{"compound": "scheelite calcium tungsten oxide(001) slab", "system": "11.5 Å film", "method": "PET-OMAD-S (machine-learned potential)", "surface energy γ [J m-2]": 0.5}
{"compound": "GaAl₂P₃(100) slab", "space_group": "Imm2", "system": "5.8 Å film", "method": "BLYP+D3(BJ)", "calculated band gap [eV]": 0.5}
{"compound": "GaAl₂N₃", "space_group": "Cm", "system": "neutral point defect V_Ga (site 2 of 2), 36-atom cell, from the pure elements", "method": "MACE-MPA-0+D3(BJ) (machine-learned potential)", "energy of formation [eV]": 6.8}
{"compound": "Nb₂SiC", "space_group": "P4/mmm", "method": "PET-OMAD-S (machine-learned potential)", "mixing enthalpy with respect to Fm3̄m NbC and Fm3̄m NbSi [meV atom⁻¹]": 383.0}
{"compound": "Ti₃Mo₃C₂N₄", "space_group": "P3m1", "system": "point defect O_N (site 1 of 4), 25% O", "method": "r2SCAN+rVV10", "DOS within ~0.4 eV of EF [states/eV per atom]": 0.490}
{"compound": "Cd3ZnS4", "space_group": "P1", "system": "neutral Cd-on-Zn antisite, 32-atom cell", "method": "DFT-LDA", "calculated largest eigenvalue gap in the neighborhood of the Fermi level [eV]": 1.052, "calculated HOMO-LUMO gap [eV]": 1.052}
{"compound": "ReFe₃", "system": "thin (0001)-oriented layer, about 10 Å thick ({0001} on the underlying hexagonal axes), with Ru for the outermost Fe", "method": "DFT (PBEsol)", "remark": "doubtful", "E_vac − EF [eV]": 5.3}
{"compound": "Ti₃CN₂", "space_group": "P3̄m1", "method": "r2SCAN meta-GGA", "DOS within ~0.2 eV of EF [states/eV per atom]": 0.371}
{"compound": "LaAuAl₃", "space_group": "I4mm", "method": "r2SCAN meta-GGA", "DOS within ~0.2 eV of EF [states/eV per atom]": 0.238}
{"compound": "Sn₂SeTe", "space_group": "R3̄m", "system": "neutral point defect V_Te, 28-atom cell", "method": "HSE06 hybrid DFT", "maximum spin magnetic moment on a single atom [μ_B]": 0.000}
{"compound": "PdTaNbS₆", "system": "neutral point defect V_S (site 5 of 6) in a sheet, 27-atom cell", "method": "DFT (PBE)", "separation of the outermost nuclei along the surface normal [angstrom]": 3.673, "avg. 1NN radial relaxation around the defect (+ outward, − inward) [angstrom]": 0.147, "maximum atomic displacement in the host lattice [angstrom]": 0.251}
{"compound": "Mg₂PtSi", "space_group": "P6₃/mmc", "system": "neutral point defect V_Mg, 32-atom cell", "method": "DFT-LDA", "avg. 1NN radial relaxation around the defect (+ outward, − inward) [angstrom]": -0.167, "maximum atomic displacement in the host lattice [angstrom]": 0.559}
{"compound": "BN", "system": "O substituting for N in a sheet, 1 in 16", "method": "DFT (PBEsol)", "energy of substitution [eV]": 1.7}
{"compound": "In2Ga4ScAlO12", "space_group": "P1", "method": "r2SCAN meta-GGA", "direction-averaged hole mass mh (harmonic mean) [m_0]": 1.034}
{"compound": "CsPbI₃ (caesium lead iodide)", "space_group": "I4/mcm", "method": "RPBE", "calculated largest eigenvalue gap in the neighborhood of the Fermi level [eV]": 1.622, "calculated HOMO-LUMO gap [eV]": 1.622}
{"compound": "Ta₃Ti", "space_group": "Fm3̄m", "method": "PET-OMat-S (machine-learned potential)", "ΔEf [eV/atom]": 0.1}
{"compound": "GaS (gallium(II) sulfide)", "space_group": "R3̄m", "system": "point defect Pb_Ga, 1 in 14", "method": "PBE+D3(BJ)", "net spin magnetic moment per cell [μ_B]": 1, "maximum spin magnetic moment on a single atom [μ_B]": 0.131}
{"compound": "B20 manganese monosilicide", "space_group": "P2₁3", "system": "neutral point defect Si_Mn, 32-atom cell, Mn-rich", "method": "r2SCAN meta-GGA", "energy of formation [eV]": 3.2}
{"compound": "2H-aluminium phosphide(112̄0) slab", "system": "13.5 Å film", "method": "r2SCAN meta-GGA", "E_vac − E_CBM [eV]": 3.8}
{"compound": "CdI2-type platinum diselenide", "system": "2D sheet, 3 layers", "method": "DFT (PBEsol)", "E_vac − EF [eV]": 4.7}
{"compound": "Cd₂Zn₄S₃Te₃", "space_group": "Cm", "system": "point defect Hg_Cd (next to 2 S and 2 Te), 1 in 6", "method": "DFT (PBE)", "calculated largest eigenvalue gap in the neighborhood of the Fermi level [eV]": 0.422, "calculated HOMO-LUMO gap [eV]": 0.422}
{"compound": "ZrSnS₄", "space_group": "P2/m", "method": "PET-OMat-S+D3(BJ) (machine-learned potential)", "volume per atom [Å³ per atom]": 22}
{"compound": "Ba₂ZrTiO₆", "space_group": "Fm3̄m", "system": "neutral point defect V_Ti, 40-atom cell", "method": "r2SCAN meta-GGA", "remark": "doubtful: the moment doesn't fit the electron count, so bands are partly filled on this k-mesh", "net spin magnetic moment per cell [μ_B]": 3.333, "maximum spin magnetic moment on a single atom [μ_B]": 0.460}
{"compound": "Zn₂TeS", "space_group": "P4̄m2", "method": "DFT (PBE)", "volume per atom [Å³ per atom]": 25}
{"compound": "MnPdNiAl", "space_group": "P4mm", "method": "PET-OMat-S (machine-learned potential)", "ΔEf [eV/atom]": -0.5}
{"compound": "HfSSe", "system": "neutral Se vacancy in a sheet, 36-atom cell", "method": "DFT (PBE)", "maximum spin magnetic moment on a single atom [μ_B]": 0.000}
{"compound": "PbSiGe₂", "space_group": "R3m", "system": "point defect Sb_Ge (next to 1 Pb and 3 Si), 1 in 14", "method": "WC", "DOS within ~0.4 eV of EF [states/eV per atom]": 0.221}
{"compound": "Ga₃As₂Sb(010) slab", "space_group": "Cc", "system": "10.7 Å film", "method": "DFT (PBEsol)", "ionisation energy [eV]": 4.8}
{"compound": "Hf₇ZrC₈", "space_group": "C2/m", "method": "DFT (PBE)", "unit-cell parameter a [angstrom]": 10.41, "lattice parameter b [angstrom]": 4.655, "cell parameter along the c axis [angstrom]": 9.311, "lattice angle β of the conventional cell [°]": 116.6}
{"compound": "Cd₂SSe", "space_group": "R3m", "system": "point defect Sb_Se, 1 in 7", "method": "DFT (PBEsol)", "remark": "doubtful: the moment doesn't fit the electron count, so bands are partly filled on this k-mesh", "net spin magnetic moment per cell [μ_B]": 0.784, "maximum spin magnetic moment on a single atom [μ_B]": 0.140}
{"compound": "ZnIn₂S₄ (indium zinc sulfide)", "space_group": "Fd3̄m", "system": "point defect Mg_In, 25% Mg", "method": "DFT-LDA", "remark": "doubtful: the moment doesn't fit the electron count, so bands are partly filled on this k-mesh", "net spin magnetic moment per cell [μ_B]": 0.581, "maximum spin magnetic moment on a single atom [μ_B]": 0.044}
{"compound": "wurtzite aluminum arsenide", "system": "neutral point defect V_As, 48-atom cell, As-rich", "method": "PET-OMat-S (machine-learned potential)", "energy of formation [eV]": 3.7}